[PBEsol on r2SCAN+rVV10 geometries] substrate-free Hf0.5Zr0.5O2 film 5 cation layers thick, cut parallel to the (111) plane of the monoclinic P21/c crystal, interleaved Hf and Zr planes, top and bottom surfaces each with 4 H2O adsorbed per 49 Å² cell (remark: not checked against measurements; sensitive to the arrangement of H): size of the vacuum-level shift from one face to the other = 0.11 eV
[PBEsol on r2SCAN+rVV10 geometries] substrate-free HfO2 film 8 cation layers thick, cut parallel to the (101) plane of the monoclinic P21/c crystal, 41 Å² surface cell, 2 H2O added to each of the top and bottom faces (remark: not checked against measurements; sensitive to the arrangement of H): size of the vacuum-level shift from one face to the other = 0.01 eV
[HSE06 on r2SCAN+rVV10 geometries] a free-standing (110) film of 6 cation layers cut from tetragonal (P42/nmc) ZrO2, indexed on a 3.6 × 3.6 × 5.2 Å cell, with 1 × (O replaced by NH) on each face per 26 Å² cell (remark: not checked against measurements; it may have no barrier to the lower form; sensitive to the arrangement of H; only metastable): size of the vacuum-level shift from one face to the other = 0.01 eV, ionisation potential shift relative to the clean slab (measured from the bulk valence band maximum, averaged over the two faces) = -0.98 eV
[HSE06 on r2SCAN+rVV10 geometries] a free-standing (100) film of 6 cation layers cut from brookite (Pbca) TiO2, indexed on a 9.2 × 5.4 × 5.1 Å cell, with 3 H2O taken up on each face per 28 Å² cell (remark: not checked against measurements; some molecules are loosely bound and turn easily; sensitive to the arrangement of H): size of the vacuum-level shift from one face to the other = 0.03 eV, ionisation potential shift relative to the clean slab (measured from the bulk valence band maximum, averaged over the two faces) = -1.17 eV